Simulation summary

r²SCAN gives an O atom (bonded to 1 In and 2 Ga; 2.73 Å from the defect) at an O vacancy holding one H (charge -1; as H on metal; the missing O was bonded to 2 In and 2 Ga; nearest metals Ga at 2.0 Å, In at 2.2 Å, In at 2.4 Å, Ga at 2.5 Å and Ga at 3.3 Å) in amorphous indium-gallium oxide (3:1 In:Ga) (remark: not checked against measurements; a learned potential made the glass; it may ionize in a larger cell; metals trap two of the electrons, and in HSE06 such forms are almost never as stable as charge +1; includes a lasting rearrangement of the glass; without the cell's charged background, about 0.2 eV higher per unit of positive charge; with the core hole its sign may differ) an initial-state O 1s core-level binding energy shift relative to the O average in the defect-free film of 0.33 eV and an initial-state O 1s core-level binding energy shift relative to the same atom in the defect-free structure of 0.15 eV.

r²SCAN gives an O atom (bonded to 2 In and 1 Zn; 2.85 Å from the defect) at an O vacancy (charge 0; the missing O was bonded to 1 In, 1 Ga and 2 Zn; nearest metals In at 1.4 Å, Zn at 1.8 Å, Zn at 2.6 Å, Ga at 3.0 Å and Ga at 3.6 Å) in amorphous In-Ga-Zn-O (In:Ga:Zn = 3:1:2) (remark: not checked against measurements; a learned potential made the glass; with the core hole its sign may differ) an initial-state O 1s core-level binding energy shift relative to the O average in the defect-free film of 0.18 eV and an initial-state O 1s core-level binding energy shift relative to the same atom in the defect-free structure of 0.14 eV.

r²SCAN predicts that an O atom (bonded to 4 Zn; 2.70 Å from the defect) at interstitial H (charge -1; as H on metal; nearest metals Zn at 1.7 Å, In at 2.1 Å, Zn at 2.3 Å, Ga at 2.6 Å and In at 3.2 Å) in amorphous In-Ga-Zn-O (In:Ga:Zn = 1:1:2) (remark: not checked against measurements; a learned potential made the glass; usually not the lowest form at this charge; without the cell's charged background, about 0.2 eV higher per unit of positive charge; with the core hole its sign may differ) has an initial-state O 1s core-level binding energy shift relative to the O average in the defect-free film of -0.17 eV and an initial-state O 1s core-level binding energy shift relative to the same atom in the defect-free structure of -0.17 eV.

r²SCAN gives an O atom (of a hydroxyl; neighbours Ga at 1.82 Å (which has 4 O), In at 2.13 Å (6 O); H at 1.010 Å; 1.01 Å from the defect) at interstitial H (charge +1; as a hydroxyl; nearest metals Ga at 2.3 Å, Ga at 2.3 Å, Zn at 2.4 Å, Zn at 2.5 Å and In at 2.6 Å) in amorphous In-Ga-Zn oxide (In:Ga:Zn = 2:2:1) (remark: not checked against measurements; a learned potential made the glass; includes a lasting rearrangement of the glass; without the cell's charged background, about 0.2 eV higher per unit of positive charge; with the core hole its sign may differ) an initial-state O 1s core-level binding energy shift relative to the O average in the defect-free film of 0.30 eV and an initial-state O 1s core-level binding energy shift relative to the same atom in the defect-free structure of 0.22 eV.